Simulation summary

amorphous In-Ga-Zn oxide (In:Ga:Zn = 10:1:1), O atom (neighbours Ga at 1.84 Å (which has 4 O), Zn at 1.87 Å (4 O), In at 2.12 Å (5 O); 3.0 Å from the defect) at interstitial H (charge -1; as H on metal; nearest metals In at 1.8 Å, In at 2.8 Å, Zn at 2.9 Å, Ga at 3.2 Å and In at 3.2 Å); DFT-r2SCAN (remark: such values missed their lab check; a learned potential made the glass; usually not the lowest form at this charge; includes a lasting rearrangement of the glass); quadrupole coupling C_Q of ¹⁷O 4.69 MHz; field-gradient asymmetry η 0.29
gas-phase reaction Hf(CH3O)3Cp + SiH(OSiH3)3 → HfH(CH3O)3 + Si(OSiH3)3(cyclo[CHCHCHCHCH]), second reactant: a molecular model of a hydride; surface modeled: silica; transition-state theory with Eckart tunneling on PW6B95-D3(BJ)//ωB97X-D3(BJ) (remark: not checked against measurements; another of the model's groups binds in the highest saddle, which may lie too low); log10 of the rate constant in cm³ molecule⁻¹ s⁻¹ (100 °C, high-pressure limit) -31.2; log10 of the rate constant in cm³ molecule⁻¹ s⁻¹ (200 °C, high-pressure limit) -28.2; log10 of the rate constant in cm³ molecule⁻¹ s⁻¹ (300 °C, high-pressure limit) -26.3; log10 of the rate constant in cm³ molecule⁻¹ s⁻¹ (400 °C, high-pressure limit) -24.8